## Hf3Te [I-4, no. 82]
r2SCAN results
spin polarisation of the current, negative for the minority spin: 0.00 %
lowest plasma frequency of any direction: 1.17 eV
highest plasma frequency of any direction: 1.60 eV
resistivity times mean free path: 44.4 10⁻¹⁶ Ω m²
resistivity times mean free path, along the best axis: 38.0 10⁻¹⁶ Ω m²
resistivity times mean free path, along the worst axis: 67.0 10⁻¹⁶ Ω m²

## Ta5Ge3 [I4/mcm, no. 140]
r2SCAN results
spin polarisation of the current, negative for the minority spin: 0.00 %
lowest plasma frequency of any direction: 2.20 eV
highest plasma frequency of any direction: 2.81 eV
resistivity times mean free path: 28.3 10⁻¹⁶ Ω m²
resistivity times mean free path, along the best axis: 24.2 10⁻¹⁶ Ω m²
resistivity times mean free path, along the worst axis: 30.9 10⁻¹⁶ Ω m²

## PdAu4In2 [I4/mmm, no. 139]
r2SCAN results
spin polarisation of the current, negative for the minority spin: 0.00 %
lowest plasma frequency of any direction: 4.37 eV
highest plasma frequency of any direction: 7.59 eV
resistivity times mean free path: 12.2 10⁻¹⁶ Ω m²
resistivity times mean free path, along the best axis: 9.7 10⁻¹⁶ Ω m²
resistivity times mean free path, along the worst axis: 25.3 10⁻¹⁶ Ω m²

## Pt2AgGa [P4/mmm, no. 123]
r2SCAN results
spin polarisation of the current, negative for the minority spin: 0.00 %
lowest plasma frequency of any direction: 6.62 eV
highest plasma frequency of any direction: 7.59 eV
resistivity times mean free path: 12.2 10⁻¹⁶ Ω m²
resistivity times mean free path, along the best axis: 9.9 10⁻¹⁶ Ω m²
resistivity times mean free path, along the worst axis: 13.9 10⁻¹⁶ Ω m²

## CaMgBi2 [P4/nmm, no. 129]
r²SCAN+rVV10 results
spin polarisation of the current, negative for the minority spin: 0.00 %
root-mean-square Fermi velocity: 9.71 10⁵ m/s
lowest plasma frequency of any direction: 0.52 eV
resistivity times mean free path: 31.7 10⁻¹⁶ Ω m²
resistivity times mean free path, along the best axis: 21.9 10⁻¹⁶ Ω m²
resistivity times mean free path, along the worst axis: 313.7 10⁻¹⁶ Ω m²

## YPt2Si2 [I4/mmm, no. 139]
r²SCAN+rVV10 results
spin polarisation of the current, negative for the minority spin: 0.00 %
root-mean-square Fermi velocity: 5.78 10⁵ m/s
lowest plasma frequency of any direction: 4.77 eV
resistivity times mean free path: 11.1 10⁻¹⁶ Ω m²
resistivity times mean free path, along the best axis: 8.9 10⁻¹⁶ Ω m²
resistivity times mean free path, along the worst axis: 12.6 10⁻¹⁶ Ω m²

## In3Se2S2 [C2/m, no. 12]
r2SCAN results
spin polarisation of the current, negative for the minority spin: 0.00 %
lowest plasma frequency of any direction: 1.67 eV
highest plasma frequency of any direction: 4.04 eV
resistivity times mean free path: 34.1 10⁻¹⁶ Ω m²
resistivity times mean free path, along the best axis: 24.7 10⁻¹⁶ Ω m²
resistivity times mean free path, along the worst axis: 133.5 10⁻¹⁶ Ω m²

## 1T-PtTe2
r²SCAN+D4 results
spin polarisation of the current, negative for the minority spin: 0.00 %
root-mean-square Fermi velocity: 6.16 10⁵ m/s
plasma frequency along a: 4.03 eV
plasma frequency along b: 4.03 eV
plasma frequency along c: 3.90 eV
lowest plasma frequency of any direction: 3.90 eV

## Y2Si3 [Imm2]
r2SCAN results
spin polarisation of the current, negative for the minority spin: 0.00 %
lowest plasma frequency of any direction: 1.88 eV
highest plasma frequency of any direction: 2.91 eV
resistivity times mean free path: 38.1 10⁻¹⁶ Ω m²
resistivity times mean free path, along the best axis: 28.3 10⁻¹⁶ Ω m²
resistivity times mean free path, along the worst axis: 64.1 10⁻¹⁶ Ω m²

## C14 MoBe2 [P63/mmc, no. 194]
r²SCAN+rVV10 results
spin polarisation of the current, negative for the minority spin: 0.00 %
root-mean-square Fermi velocity: 4.08 10⁵ m/s
lowest plasma frequency of any direction: 3.34 eV
resistivity times mean free path: 15.5 10⁻¹⁶ Ω m²
resistivity times mean free path, along the best axis: 11.3 10⁻¹⁶ Ω m²
resistivity times mean free path, along the worst axis: 18.9 10⁻¹⁶ Ω m²

## BaOsSi [P4/nmm, no. 129]
r2SCAN results
spin polarisation of the current, negative for the minority spin: 0.00 %
lowest plasma frequency of any direction: 1.07 eV
highest plasma frequency of any direction: 2.69 eV
resistivity times mean free path: 33.1 10⁻¹⁶ Ω m²
resistivity times mean free path, along the best axis: 24.4 10⁻¹⁶ Ω m²
resistivity times mean free path, along the worst axis: 115.5 10⁻¹⁶ Ω m²

## SrRh4Si3 [P21/m, no. 11]
r2SCAN results
spin polarisation of the current, negative for the minority spin: 0.00 %
lowest plasma frequency of any direction: 1.83 eV
highest plasma frequency of any direction: 3.48 eV
resistivity times mean free path: 23.7 10⁻¹⁶ Ω m²
resistivity times mean free path, along the best axis: 17.4 10⁻¹⁶ Ω m²
resistivity times mean free path, along the worst axis: 59.4 10⁻¹⁶ Ω m²

## MoTc [Pm-3m, no. 221]
r2SCAN results
spin polarisation of the current, negative for the minority spin: 0.00 %
lowest plasma frequency of any direction: 8.79 eV
highest plasma frequency of any direction: 8.79 eV
resistivity times mean free path: 4.3 10⁻¹⁶ Ω m²
resistivity times mean free path, along the best axis: 4.3 10⁻¹⁶ Ω m²
resistivity times mean free path, along the worst axis: 4.3 10⁻¹⁶ Ω m²